First-principles data

| Compound | Symmetry | Functional | Calculated Eg [eV] |
|---|---|---|---|
| Mg₃Ag₅ | C222, #21 | LDA | 0.00 |